PBEsol ΔSCF on HSE06 geometries gives a Ga atom (bonded to 3 O at 1.80 to 1.95 Å and 1 N at 1.92 Å; bonded to the added N; 1.9 Å into the amorphous InGa3Zn2O8 from the interface) at an O vacancy with 2 N in place of 2 O beside it (charge +6; 0.5 Å into the amorphous InGa3Zn2O8 from the interface) in a stack of all-amorphous HfO$_{2}$-on-InGa$_{3}$Zn$_{2}$O$_{8}$ stack (remark: atoms' shifts narrowly missed their lab check; one small model of the interface; includes a wider rearrangement of the stack; an unsure alignment; atoms move off their sites; the defect has rebonded away from its first site) a XPS binding-energy shift of Ga 2p from the same atom's defect-free value of 1.16 eV, an initial-state component of the Ga 2p CLS vs. the same atom in the defect-free cell of 1.32 eV and a final-state component of the Ga 2p CLS vs. the same atom in the defect-free cell of -0.16 eV.

LAK ΔSCF on r2SCAN geometries gives a Ga atom (with a share of the trapped electrons; neighbours O at 1.86, 1.87 and 1.93 Å; nearest metal Ga at 2.47 Å; 1.64 Å from the defect) at an O vacancy holding one H (charge -1; as H on metal; the missing O was bonded to 1 In, 2 Ga and 1 Zn; nearest metals Ga at 1.6 Å, Ga at 1.8 Å, Zn at 2.5 Å, In at 2.8 Å and Ga at 3.3 Å) in amorphous In-Ga-Zn oxide (In:Ga:Zn = 2:3:1) (remark: not checked against measurements; a learned potential made the glass; metals trap two of the electrons, and in HSE06 such forms are almost never as stable as charge +1; without the cell's charged background, about 0.2 eV higher per unit of positive charge) a Ga 2p core-level binding energy shift relative to the Ga average in the defect-free film of -0.25 eV.

HSE06 ΔSCF on r2SCAN geometries predicts that a Ga atom (with a share of the trapped electrons; neighbours O at 1.85, 1.87 and 1.92 Å; nearest metal In at 2.67 Å; 1.46 Å from the defect) at an O vacancy holding one H (charge -1; as H on metal; the missing O was bonded to 1 In, 1 Ga and 1 Zn; nearest metals Ga at 1.5 Å, In at 1.8 Å, Zn at 2.3 Å, In at 3.4 Å and Ga at 3.6 Å) in amorphous indium gallium zinc oxide with an atomic ratio of In:Ga:Zn = 1:4:1 (remark: not checked against measurements; a learned potential made the glass; metals trap two of the electrons, and in HSE06 such forms are almost never as stable as charge +1; without the cell's charged background, about 0.2 eV higher per unit of positive charge) has a Ga 2p core-level binding energy shift relative to the Ga average in the defect-free film of -0.85 eV.

HSE06 ΔSCF on r2SCAN geometries gives a Ga atom (neighbours O at 1.87, 1.91, 1.98 and 2.00 Å; H at 1.68 Å; nearest metal Ga at 2.88 Å; 1.68 Å from the defect) at an O vacancy holding one H (charge +1; as H on metal; the missing O was bonded to 2 Ga and 1 Zn; nearest metals Ga at 1.7 Å, Zn at 1.8 Å, Ga at 3.0 Å, Zn at 3.3 Å and Ga at 3.5 Å) in amorphous Ga-Zn oxide (Ga:Zn = 2:1) (remark: not checked against measurements; a learned potential made the glass; without the cell's charged background, about 0.2 eV higher per unit of positive charge) a Ga 2p core-level binding energy shift relative to the Ga average in the defect-free film of 0.09 eV.